Computed values

With HSEsol, we obtain for Pb₃CaSe₄ [No. 65] a formation energy of -1.00 eV/atom.
Calculations on Sc₃SiS₂ [No. 71] with r²SCAN yield a formation energy of -1.70 eV/atom.
Calculations on NbAl₂LiO₆ [No. 146] with r²SCAN yield a formation energy of -2.99 eV/atom.
Calculations on Y₂CS [No. 166] with r²SCAN+rVV10 yield a formation energy of -1.57 eV/atom.
With r²SCAN, we obtain for pyrochlore Ti₂Er₂O₇ a formation energy of -3.68 eV/atom.
Calculations on SnZr₃C [No. 221] with r²SCAN yield a formation energy of -0.62 eV/atom.
Calculations on SrMg2P2 [P-3m1] with r²SCAN+rVV10 yield a formation energy of -1.16 eV/atom.
Calculations on ZrCoGe [Pnma] with r²SCAN yield a formation energy of -0.68 eV/atom.